Calculated properties

According to DFT-HSE06, Hf4Zr8Nb4CN15 [Cm] has a density of states within about 0.4 eV of the Fermi level of 0.308 states/eV per atom.
According to r2SCAN+rVV10, Cr substituting for V in WVS4 [P-3m1] (1 in 6) has a substitution energy of 1.1 eV.
According to DFT-HSE06, the (110) ZrTiMoPd surface [F-43m] (6.8 Å thick) has a density of states within about 0.2 eV of the Fermi level of 0.666 states/eV per atom.
At the r2SCAN+D3(BJ) level, the (110) HfZr3NbN5 surface [I4mm] (4.5 Å thick) shows a calculated band gap of 0.0 eV.
According to r2SCAN+D3(BJ)-ATM, an atomically thin sheet of ZrSn3Se8 [P2/m] (2-layer stack) has an electron affinity of 5.9 eV.
At the PET-MAD-S 1.6 (machine-learned potential) level, the (010) surface of TiNb2Mo3 [Amm2] (9.1 Å film) shows a surface energy of 2.6 J/m2.
At the DFT-HSE06 level, P substituting for Te in Ag2HgGeS3Te [Cm] (1 in 4) (remark: doubtful: a hybrid seldom loses a moment, so this one has probably kept a false state from its start) shows a calculated widest gap near the Fermi level of 0.702 eV, a calculated gap between filled and empty levels of 0.000 eV, a net spin moment of the cell of 0.000 μB and a largest spin moment on one atom of 0.000 μB.
According to DFT-HSE06, I substituting for Te in AgInSeTe [R3m] (1 in 7) has a density of states within about 0.4 eV of the Fermi level of 0.173 states/eV per atom.
At the DFT-PBEsol level, Ba2MgAu [R3m] shows an elastic constant C13 of 7.91 GPa, an elastic constant C33 of 15.23 GPa, an elastic constant C44 of 5.47 GPa, a Poisson's ratio (Hill average) of 0.370, a longitudinal speed of sound in a polycrystal of 2.011 km/s and a transverse speed of sound in a polycrystal of 0.914 km/s.
At the HSE12 level, the (010) Sr2UCu2S5 surface [C2/m] (7.8 Å thick) shows an ionization potential of 4.9 eV.
At the MACE-MPA-0 (machine-learned potential) level, a neutral O interstitial defect (O_i) in InAl5P2Sb4 [P1] (36-atom cell, chemical potentials of the pure elements) shows a formation energy of -2.8 eV.
According to DFT-PBEsol, Ge at the Si position (GeSi) (next to 8 Mn and 6 Si) in Mn3Si4 [I4/mmm] (1-in-20 replacement) has a substitution energy of 1.0 eV.